r2SCAN+rVV10 gives β-Si$_3$N$_4$(10$\bar{1}$0) (bare starting surface) after loss of 2.3 N/nm² and uptake of 3 Cl per N lost (lateral cell area of 1.32 nm²) (remark: a rebuilt layer, which a real surface needn't reach) a modification-induced vacuum level shift, measured against the potential deep inside the slab of 0.14 eV.
rev-vdW-DF2//r2SCAN+rVV10 gives H-terminated Si(111) (one H per top Si atom) with 6.9 H per nm² additionally adsorbed (lateral cell area of 1.15 nm²) (remark: a rebuilt layer, which a real surface needn't reach; r2SCAN+rVV10 missed its lab check on level shifts) a modification-induced vacuum level shift, measured against the potential deep inside the slab of 0.09 eV.